DFT results

At the r2SCAN+rVV10 level, SnAsS (P-3m1) (orbitals: As S Sn) shows a single-layer E_vac − E_VBM (E_vac − EF for a metal) of 5.48 eV, a vacuum-level shift from one side of a freestanding layer to the other of 0.00 eV, a theoretical band gap increase from bulk to freestanding monolayer of 0.00 eV, a net sheet magnetisation of a free-standing layer of 0 μB per nm² and an area-normalized exfoliation energy of 18.2 meV/Å².